compound; symmetry; system; theory; remark; result; experiment
MgPtAl; Fddd; no spin; DFT (PBE); -; volume 18 Å³ per atom; -
Ba2CrNpO6; Fm-3m, #225; -; r2SCAN+U; -; net magnetic moment 0.1 μB per atom; -
CsTaBr2Cl4; C2/c, #15; -; G₀W₀@r2SCAN, before the exciton; -; calculated band gap by G0W0, before the exciton 4.52 eV; -
NiCu6Zn; P4/mmm, #123; -; DFT (r2SCAN); -; "shear modulus 62 GPa; Young's modulus 165 GPa"; -
CuSnO3; Cc, #9; -; DFT (r2SCAN); -; "density 6.84 g/cm³; energy above competing phases 109 meV/atom; cohesive energy 4.45 eV/atom"; -
HgAuSBr; Pnma, #62; -; r2SCAN+rVV10; -; volume 29 Å³ per atom; -
Ca2Zr5O12; P1, #1; -; DFT (r2SCAN); -; "density 5.04 g/cm³; energy above competing phases 39 meV/atom; cohesive energy 7.14 eV/atom"; -
LiZnSb; P6_3mc, #186; -; DFT (PBE); -; net magnetic moment 0.0 μB per atom; -
SrVN2; P4/nmm, #129; no spin; DFT (r2SCAN); -; formation energy -1.2 eV per atom; -
BiGaTe2Se; P3m1, #156; -; HSE06+D3; -; "calculated least direct gap 1.59 eV; calculated band gap with spin-orbit coupling 0.62 eV; density 6.81 g/cm³; energy above competing phases 121 meV/atom"; -
NaLiGeF6; R3, #146; -; an optimally tuned hybrid (PBE-based); -; "tuned share of exact exchange at short range 44.4 %; spread of the Wannier function that it's tuned on 0.94 Å²"; -
CsPd2Hg3; P6/mmm; -; DFT (PBEsol); -; formation energy -0.2 eV per atom; -
RbCaPd4Tl2; P2/m, #10; -; DFT (r2SCAN); -; "density 7.76 g/cm³; energy above competing phases 97 meV/atom; cohesive energy 3.24 eV/atom; states at Fermi level 0.37 per eV per atom"; -
MgCuAs; P-62m, #189; -; DFT (r2SCAN); -; bulk modulus 89 GPa; -
TlWSe2Cl; Pca21; -; hybrid DFT (HSE06); -; calculated band gap 2.0 eV; -
MgFe2O4; R3m, #160; -; DFT (PBE); -; formation energy -1.6 eV per atom; MgFe2O4 (α, cubic, Fd-3m): formation enthalpy = -1428 kJ/mol
LaSeF; P6_3/mmc, #194; -; hybrid DFT (HSE06); -; volume 21 Å³ per atom; -
ordered Hg0.75Zn0.25Se; I-42m, #121; -; r2SCAN+rVV10; -; "density 7.51 g/cm³; energy above competing phases 24 meV/atom; cohesive energy 2.21 eV/atom"; -
Mn5Be2CN; Pmm2; -; r2SCAN+rVV10; -; formation energy -0.1 eV per atom; -
LiMnSi2O6; Cmce, #64; -; r2SCAN+U+rVV10; -; formation energy -2.7 eV per atom; -
Pb3FeSb8O24; P-31m, #162; -; r2SCAN+U+rVV10; the magnetic order is undecided; "largest atomic moment 3.67 μB; magnetisation 0.09 T; lead of parallel spins over the best other order 0.0 meV per magnetic atom"; -
Mg2ZnP2; P3m1; -; evGW0; -; calculated band gap 1.7 eV; -
1T-Sc2CCl2; -; -; r2SCAN+rVV10; -; formation energy -1.9 eV per atom; -
Mn2Ni3P3; I4/mmm; -; r2SCAN+rVV10; -; calculated band gap 0.0 eV; -